Formula	Symmetry	Theory	Result
ThTl	Pbcm, no. 57	r2SCAN	number of electrons in occupied 6d states per Th atom 2.8; barycentre of the filled part of the Th 6d band referenced to the Fermi energy -1.63 eV; number of electrons in occupied 5f states per Th atom 0.4; barycentre of the filled part of the Th 5f band referenced to the Fermi energy -1.05 eV; number of electrons in occupied 6s states per Tl atom 1.3; barycentre of the filled part of the Tl 6s band referenced to the Fermi energy -6.63 eV
Y2Ti4O11	C2/c	r2SCAN	bulk/shear modulus ratio 2.24; longitudinal wave velocity 7.15 km/s; shear sound velocity 3.79 km/s; average sound speed v$_{avg}$ 4.23 km/s; characteristic Debye temperature Θ 556 K; minimal lattice thermal conductivity (k$_{min}$) 1.6 W/mK